Simulation summary

At the PBEsol level, NiPtCoFe (Pmmm) (+1% biaxial strain in the (001) plane) shows a maximum distance from Fe to its first-shell neighbors of 2.578 Å and an out-of-plane strain normal to (001) of -1.016 %.
At the r2SCAN level, AlGaCu2Se4 (Aem2) (+2.4% biaxial strain in the (001) plane) shows a lattice parameter along the a axis of 8.109 Å, a b of 8.125 Å, a unit cell dimension c of 10.79 Å, a density of 5.041 g/cc, a mean nearest-neighbor separation of 2.397 Å and a shortest bond length from Ga to its first coordination sphere of 2.408 Å.
According to PBEsol, SnAlTi6C2 (Fm-3m) has an enthalpy of formation of -0.7 eV atom⁻¹.
At the PBEsol level, CdPb4Te5 (Immm) shows an enthalpy of formation of -0.3 eV atom⁻¹.
At the LDA level, AlIn3P3As (Amm2) (remark: doubtful: it includes the strain energy of another functional's geometry) shows an enthalpy of formation of -0.3 eV atom⁻¹.
At the LDA level, Au5CaSi2 (Immm) shows an enthalpy of formation of -0.4 eV atom⁻¹.
At the rVV10 level, C8H6N2O2Se4 (P-1) (at 1.5 GPa) (remark: doubtful: the gap is so narrow that the bands may be inverted) shows a harmonic mean of the directional hole effective masses of 0.258 m_0.
According to r2SCAN, GaAlZn2Rh8Sc4 (I4/mmm) has a density of 8.602 g/cc, a mean nearest-neighbor separation of 2.668 Å, a lattice parameter along the a axis of 6.183 Å, a unit cell dimension c of 12.43 Å and a mean bond length between the Al site and its 14 nearest neighbours of 2.848 Å.